DFT results

When HgSe₄Zn₃ in I4̄2m is calculated with r2SCAN+rVV10, the bulk modulus B0 is 64 GPa.

When BiNa₃Ni₂O₆ in C2/m is calculated with r2SCAN+U, the net magnetization is 0.00 μ_B/atom.

When Al₂Th in P6/mmm is calculated with DFT (r2SCAN), the bulk modulus B0 is 91 GPa.

We ran hybrid DFT (HSE06) on CrO₆ReSr in P312 and found that its theoretical electronic band gap is 2.40 eV.

When PSe₂ in C2 is calculated with optB86b-vdW, the net magnetization is 0.00 μ_B/atom.

We ran DFT (r2SCAN) on a (110)-oriented CdCuIn₄ surface in P4/mcc and found that its work function Φ is 4.30 eV.

When CFe₂Ge₂Lu₂ in C2/m is calculated with DFT (r2SCAN), the density ρ is 9.33 g/cm^3, the decomposition energy (negative if stable) is -46 meV/atom, the E_coh per atom is 5.31 eV atom⁻¹ and the DOS at the Fermi level is 0.33 per eV per atom.

When AsAuGe in C2 is calculated with DFT (r2SCAN), the enthalpy of formation is -0.10 eV atom⁻¹.

We ran DFT (r2SCAN) on a (101̄)-oriented O₃₂SiSn₃Ti₁₂ surface in C2 and found that its surface energy is 1.61 J/m2.

When Ba₂O₅Ta in Pnma is calculated with DFT (r2SCAN), the shear modulus is 42 GPa and the Young's modulus E is 108 GPa.

We ran r2SCAN+rVV10 on KPr2AgS4 in Cmcm and found that its density ρ is 4.47 g/cm^3 and its decomposition energy (negative if stable) is 15 meV/atom.

We ran DFT (r2SCAN) on Ge₂Rh₂Tb in I4/mmm and found that its enthalpy of formation is -0.97 eV atom⁻¹.

When ilmenite-type CuVO3 in R-3 is calculated with DFT (r2SCAN), the net magnetization is 0.00 μ_B/atom.

When B₃Co₁₀Mn in Fm3̄m is calculated with DFT (r2SCAN), the net magnetization is 1.24 μ_B/atom.

We ran r2SCAN+rVV10 on O₄PbTi in P4/n and found that its shear modulus is 24 GPa and its Young's modulus E is 66 GPa.

When Al₂Ba₃P₄ in C2/c is calculated with r2SCAN+rVV10, the density ρ is 3.94 g/cm^3, the decomposition energy (negative if stable) is 12 meV/atom and the E_coh per atom is 4.33 eV atom⁻¹. In experiments on Al2Ba3P4 (orthorhombic), the density is 4.042 g/cm³ (200 K, X-ray density).